First-principles data

According to DFT-r2SCAN, CaFeOS [P21] (+1.2% biaxial strain in the (100) plane) has a highest zone-centre vibration of the computed cell of 579.1 cm⁻¹, a largest spin moment on one atom of 3.178 μB, an energy relative to the unstrained cell of 2.102 meV/atom and a mean in-plane stress, positive in tension of 1.593 GPa.